Calculated properties

diamond cubic silicon, Sn–C complex (Sn_Si–C_i), charge 0, Cs symmetry, local vibrational mode: the highest of 3 / r2SCAN / proportion of the vibrational mode's kinetic energy localised on the carbon of the defect 0.82 / kinetic energy distribution (KED) fraction for one silicon atom 1.79 Å from the defect's carbon 0.07 / kinetic energy distribution (KED) fraction for one silicon atom 1.74 Å from the defect's carbon 0.06 / kinetic energy distribution (KED) fraction for one silicon atom 1.78 Å from the defect's carbon 0.04 / vibration angle of the defect's C atom from a ⟨111⟩ direction 9 °
α-quartz silica in P3_221, #154, C–C complex (C_O–C_Si), charge 0, C1 symmetry, local vibrational mode: the 2nd highest of 3 / r2SCAN / mode localization (kinetic energy fraction) on the defect's C atom closest to O 0.53 / fractional contribution to the kinetic energy of the mode from one oxygen atom located 1.33 Å from the defect carbon 0.19 / fractional contribution to the kinetic energy of the mode from one oxygen atom located 1.34 Å from the defect carbon 0.13 / tilt of the mode eigenvector away from the c axis at the defect C closest to O 76 °
m-hafnium oxide, H–O complex (H_i–O_i), charge +1, at a 3-fold site of O, C1 symmetry, local vibrational mode: the highest of 4, mainly a stretch of O-H / r2SCAN / proportion of the vibrational mode's kinetic energy localised on the hydrogen of the defect 0.94 / fractional contribution to the kinetic energy of the mode from one oxygen atom located 0.97 Å from the defect hydrogen 0.06
alpha-germanium, S–O complex (S_Ge–O_i), at the measured lattice, charge 0, C1 symmetry, local vibrational mode: the highest of 4, an asymmetric Ge-O-Ge stretch / r2SCAN / proportion of the vibrational mode's kinetic energy localised on the oxygen of the defect 0.91 / kinetic energy distribution (KED) fraction for one germanium atom 1.75 Å from the defect's oxygen 0.06 / kinetic energy distribution (KED) fraction for one germanium atom 1.80 Å from the defect's oxygen 0.03 / vibration angle of the defect's O atom from a ⟨111⟩ direction 7 °
alpha-alumina in R-3c, #167, Si–H complex (Si_Al–H_i), charge 0, C1 symmetry, local vibrational mode: the 2nd highest of 3, a bend or wag of H across its bond to Si / r2SCAN (remark: the structure may be metastable in r2SCAN) / proportion of the vibrational mode's kinetic energy localised on the hydrogen of the defect 0.85 / fractional contribution to the kinetic energy of the mode from one oxygen atom located 1.83 Å from the defect silicon 0.06 / proportion of the vibrational mode's kinetic energy localised on the silicon of the defect 0.03 / inclination to the c axis of the motion of the hydrogen atom in the defect 63 °
cubic indium phosphide in F-43m, #216, C–S complex (C_P–S_P), charge 0, Cs symmetry, local vibrational mode: the highest of 3, mainly a stretch of In-C / r2SCAN / proportion of the vibrational mode's kinetic energy localised on the carbon of the defect 0.95 / fractional contribution to the kinetic energy of the mode from one indium atom located 2.21 Å from the defect carbon 0.03 / vibration angle of the defect's C atom from a ⟨111⟩ direction 27 °
wurtzite gallium nitride in P6_3mc, #186, Si–N complex (Si_Ga–N_i), charge 0, Cs symmetry, local vibrational mode: the 9th highest of 11, in a phonon gap / r2SCAN / mode kinetic energy fraction on the larger contributor of 2 nearby Ga atoms 0.04 / fractional contribution of a nearby gallium atom to the kinetic energy of the mode (lesser of 2 such contributions) 0.04 / squared amplitude of the normalized mass-weighted eigenvector on one N atom at a distance of 1.45 Å from the defect N 0.03 / inclination to the c axis of the motion of the silicon atom in the defect 66 °
4H-silicon carbide, Si–O complex (Si_C–O_i), 4H polytype, charge +2, C1 symmetry, local vibrational mode: the 3rd highest of 5, in a phonon gap / r2SCAN / kinetic energy distribution (KED) fraction for one carbon atom 2.32 Å from the defect's silicon 0.20 / kinetic energy distribution (KED) fraction for one carbon atom 2.04 Å from the defect's silicon 0.18 / proportion of the vibrational mode's kinetic energy localised on the silicon of the defect 0.15 / fraction of the mode's kinetic energy on one Si atom 2.10 Å from the defect Si atom 0.08 / mode kinetic energy fraction on the larger contributor of 2 nearby C atoms 0.06 / proportion of the vibrational mode's kinetic energy localised on the oxygen of the defect 0.03
zinc blende ZnSe in F-43m, #216, N–H complex (N_Se–H_i), charge 0, C3v symmetry, local vibrational mode: the 3rd highest of 4, 2-fold degenerate / r2SCAN / proportion of the vibrational mode's kinetic energy localised on the nitrogen of the defect 0.81 / proportion of the vibrational mode's kinetic energy localised on the hydrogen of the defect 0.09 / fraction of the mode's kinetic energy on a Zn atom 1.99 Å from the defect's N atom (largest fraction among 3 such atoms) 0.03 / squared amplitude of the normalized mass-weighted eigenvector on a Zn atom 1.99 Å from the defect N, 2nd largest of 3 such values 0.03 / 3rd highest kinetic energy distribution (KED) fraction among the 3 zinc atoms 1.99 Å from the defect's nitrogen 0.03
rock salt magnesium oxide, vacancy–H complex (V_Mg–H_i), charge -1, C4v symmetry, local vibrational mode: the highest of 2, mainly a stretch of O-H / r2SCAN / proportion of the vibrational mode's kinetic energy localised on the hydrogen of the defect 0.94 / fractional contribution to the kinetic energy of the mode from one oxygen atom located 0.98 Å from the defect hydrogen 0.06 / vibration angle of the defect's H atom from a ⟨100⟩ direction 0 °
beta-Si3N4 in P63/m, C on Si's site next to O on N's site, charge -2, C1 symmetry, local vibrational mode: the 2nd highest of 2 found about its light atoms, in a phonon gap / r2SCAN (remark: may lie within the host's longitudinal optical band) / proportion of the vibrational mode's kinetic energy localised on the carbon of the defect 0.24 / fractional contribution to the kinetic energy of the mode from one nitrogen atom located 1.46 Å from the defect carbon 0.15 / fractional contribution to the kinetic energy of the mode from one nitrogen atom located 1.47 Å from the defect carbon 0.11 / mode kinetic energy fraction on the larger contributor of 2 nearby Si atoms 0.09 / fractional contribution of a nearby silicon atom to the kinetic energy of the mode (lesser of 2 such contributions) 0.09 / fractional contribution to the mode kinetic energy from a N atom in the neighbourhood of the defect 0.06
C-type yttrium oxide, Al–vacancy complex (Al_Y–V_Y), charge -3, C1 symmetry, local vibrational mode: the highest of 2 found about its light atoms, mainly a stretch of O-Al / r2SCAN / fractional contribution to the kinetic energy of the mode from one oxygen atom located 1.77 Å from the defect aluminum 0.67 / proportion of the vibrational mode's kinetic energy localised on the aluminum of the defect 0.24 / vibration angle of the defect's Al atom from a ⟨111⟩ direction 21 °
hexagonal lanthanum oxide in P-3m1, #164, Zr–O complex (Zr_La–O_i), charge -1, C3 but nearly C3v symmetry, local vibrational mode: the highest of 2, an asymmetric Zr-O-O stretch / r2SCAN / proportion of the vibrational mode's kinetic energy localised on the oxygen of the defect 0.67 / squared amplitude of the normalized mass-weighted eigenvector on one O atom at a distance of 2.43 Å from the defect O 0.12 / kinetic energy distribution (KED) fraction for one zirconium atom 1.93 Å from the defect's oxygen 0.04 / squared amplitude of the normalized mass-weighted eigenvector on one O atom at a distance of 3.00 Å from the defect O 0.04 / squared amplitude of the normalized mass-weighted eigenvector on one O atom at a distance of 3.01 Å from the defect O 0.04 / fractional contribution to the mode kinetic energy from an O atom in the neighbourhood of the defect 0.04
wurtzite ZnO in P63mc, interstitial O, charge 0, C1 but nearly Cs symmetry, local vibrational mode: the 2nd highest of 4, mostly of atoms other than the defect's O / r2SCAN (remark: may lie within the host's longitudinal optical band) / squared amplitude of the normalized mass-weighted eigenvector on one O atom at a distance of 1.47 Å from the defect O 0.77 / mode kinetic energy fraction on the larger contributor of 2 nearby Zn atoms 0.04 / fractional contribution of a nearby zinc atom to the kinetic energy of the mode (lesser of 2 such contributions) 0.03
monoclinic ZrO2 in P21/c, interstitial H next to interstitial H, charge 0, C1 symmetry, local vibrational mode: the highest of 4, mainly a stretch of H-H / r2SCAN / fraction of the mode's kinetic energy on one of the two H atoms of the defect 0.51 / E_kin(atom)/E_kin(mode) for the other of the two H atoms in the defect 0.49
2H-WSe2 in P63/mmc, interstitial H next to interstitial H, 2H polytype, at the measured lattice, charge 0, Ci but nearly C2h symmetry, local vibrational mode: the 3rd highest of 5, mainly a rattling of the whole H2 molecule / r2SCAN / E_kin(atom)/E_kin(mode) for the other of the two H atoms in the defect 0.49 / fraction of the mode's kinetic energy on one of the two H atoms of the defect 0.48 / polar angle θ of the displacement relative to c (other H of the two in the defect) 87 °
IGZO in P2/m, #10, N–Zn complex (N_O–Zn_Ga), Ga and Zn ordered in rows, charge +3, C1 symmetry, local vibrational mode: the 2nd highest of 3, an asymmetric O-N-O stretch / r2SCAN / proportion of the vibrational mode's kinetic energy localised on the nitrogen of the defect 0.61 / mode kinetic energy fraction on O at 1.36 Å from the defect N atom (higher value of 2 such neighbors) 0.23 / fractional contribution to the mode's kinetic energy from the smaller contributor of 2 oxygen atoms 1.36 Å from the defect's nitrogen 0.14
2H-molybdenum disulfide, F–H complex (F_S–H_i), 2H polytype, at the measured lattice, charge 0, Cs symmetry, local vibrational mode: the 2nd highest of 3 / r2SCAN / proportion of the vibrational mode's kinetic energy localised on the hydrogen of the defect 0.94 / proportion of the vibrational mode's kinetic energy localised on the fluorine of the defect 0.04 / inclination to the c axis of the motion of the hydrogen atom in the defect 48 °